We ran HSE06 on an N vacancy with extra O near the Si3N4/SiO2 interface (0.7 angstroms inside the Si3N4 (amorphous) from interface 1) (remark: one site in one model; a metastable level; this method missed its lab check) and found that its thermodynamic transition level ε(+1/0) relative to the valence band maximum of amorphous Si3N4 is 3.44 eV and its thermodynamic transition level ε(0/-1) relative to the valence band maximum of amorphous Si3N4 is 3.12 eV.